First-principles data

According to r2SCAN+SOC, the Ca2PdPt(110) surface (space group Fm-3m) (thickness t = 9.7 Å) has a surface energy per unit area of 0.87 J/m^2.
According to GGA-PBEsol, Bi2BrCa2IO4 (space group Pm) has a crystal density of 6.296 g cm⁻³, an average distance from each atom to its closest neighbor of 2.486 Å, an average distance from I to its 22 nearest neighbors of 3.764 Å and an average distance from Br to its 22 nearest neighbors of 3.764 Å.
At the r²SCAN level, the Mo4W5(101) surface (space group I4/mmm) (thickness t = 11.9 Å) shows a work function of 3.96 eV.
At the GGA-PBEsol level, a (100) slab of AgNi2Sn (thickness ≈ 9 Å, indexed as {0001} in the underlying hexagonal cell, Ge substituted for the outermost Sn) shows a density of states within about 0.2 eV of the Fermi energy of 0.676 states/eV per atom.
According to r²SCAN, a Ga-on-Si substitution (GaSi) in CaRh2Si2 (space group I4/mmm) (site fraction 1/10) has a ΔE_sub of 0.55 eV.
According to GGA-PBEsol, Ba2P2Sn (space group P21/c) has a calculated band gap Eg of 0.43 eV.
According to HSE, a Cu-on-Cd substitution (CuCd) in AsCa2CdSb (space group Cmc21) (site fraction 1/6) has a calculated largest spacing between adjacent energy levels near the Fermi level of 1.140 eV and a calculated energy of the lowest unoccupied state relative to the highest occupied state of 0.000 eV.
According to r²SCAN, a (10-10) slab of C2MoV (≈10 Å thick, C → B substitution at the outermost C sites) has a density of states within about 0.2 eV of the Fermi energy of 0.656 states/eV per atom.